Simulation summary

orthorhombic LaIrPtAl₅ (Imm2) by r²SCAN → ε″ (interband, 0.5 eV) 36, ε″ (interband, 0.75 eV) 35, ε″ (interband, 1 eV) 34, ε″ (interband, 1.25 eV) 28, ε″ (interband, 1.5 eV) 24, ε″ (interband, 2 eV) 18